First-principles data

compound, space group, system, theory, remark, result
As4 Hf1 Ni2 Pd2 Ti1 Zr1, No. 6, -, r²SCAN, -, energy of formation -0.85 eV per atom
Ag2 Cu1 Sn1 Te4, No. 121, "(100) surface plane, 15.3 Å thin film", BEEF-vdW, -, work function 4.96 eV
Fe1 Ni7, No. 123, "neutral Fe_Ni (site 3 of 3), in the nickel-rich limit, using a cell of 32 atoms", r2SCAN+rVV10, doubtful: it includes the strain energy of another functional's geometry, defect formation energy -0.15 eV
Al2 Ba1 Ga2 O7, No. 176, -, PBEsol, -, transverse speed of sound in a polycrystal 3.845 km/s; elastic Debye temperature 554.5 K
TaNbS4, C2/m, -, LDA, -, density of states within about 0.4 eV of the Fermi level 0.662 states/eV per atom
C1 N3 Ta2 V2, No. 156, -, PET-OMat-S (machine-learned potential), -, bulk modulus 207 GPa
Ga1 Pt2 Sb1 Zr2, No. 122, "(110) surface plane, 8.8 Å thin film", PBEsol, -, work function 4.01 eV
Hf2 N2 Se1, No. 194, -, PET-OMat-S (machine-learned potential), -, elastic constant C44 80.47 GPa; Poisson's ratio (Hill average) 0.299; longitudinal speed of sound in a polycrystal 5.076 km/s; transverse speed of sound in a polycrystal 2.719 km/s; elastic Debye temperature 366.1 K
Ce1 Ru1 Si3, No. 107, "Pd_Ru, 1 in every 5 substituted", PBEsol, -, density of states within about 0.4 eV of the Fermi level 1.765 states/eV per atom
YNi4ZnSn2, R-3m, -, SevenNet-0 (machine-learned potential), -, bulk modulus 93 GPa
As1 I1 Te1, No. 11, "2D slab, 2-layer", HSE06+D3, -, ionization potential 5.79 eV
Al3PAs2, C2, -, r2SCAN+rVV10, -, computed widest gap near the Fermi level 1.613 eV; computed gap between filled and empty levels 1.613 eV
Ni1 Pt4 V5, No. 123, -, PET-OMat-S (machine-learned potential), -, shear modulus (Hill average) 120.1 GPa; Young's modulus (Hill average) 305.9 GPa; elastic constant C11 467.9 GPa; elastic constant C12 70.52 GPa; elastic constant C13 152.1 GPa; elastic constant C33 342.6 GPa
Ba2 Cu2 O3, No. 12, "(100) surface plane, 6.5 Å thin film", r2SCAN+D4, -, computed smallest direct gap 2.031 eV
Ga1 Ir1 Sc1, No. 62, "(001) surface plane, 3.7 Å thin film", HSE06, -, computed band gap 0.00 eV
WTi2VC4, R3m, "(11-20) surface, 6.0 Å film", r²SCAN, -, density of states within about 0.2 eV of the Fermi level 0.457 states/eV per atom